crystal  system  theory  remark  result
As dangling bond (backed by one Al, one Ga and one In) with added SH near the interface of Al2O3 on As-terminated In0.5Ga0.5As(001)  in the In0.5Ga0.5As layer, 0.8 Å from its lower arsenic-terminated (001) boundary with Al2O3 (interface 2)  hybrid DFT (HSE06)  one site in one model; the passivant also bonds to other atoms  net spin moment (charge state 0) 0.00 μB
amorphous In-Ga-Zn oxide (In:Ga:Zn = 1:3:2)  O atom (neighbours Ga at 1.92 Å (which has 4 O), Ga at 1.99 Å (4 O), Ga at 2.07 Å (5 O), Zn at 2.16 Å (4 O)), defect-free, quenched sample 5, 1 eV broadening, energy scale calibrated to ZnO's measured peak  LAK with a full core hole on r2SCAN geometries  not checked against measurements; a learned potential made the glass  peak cross-section of the O K-edge absorption (1st of 2 peaks) 1.35 Mb; peak cross-section of the O K-edge absorption (2nd of 2 peaks) 1.04 Mb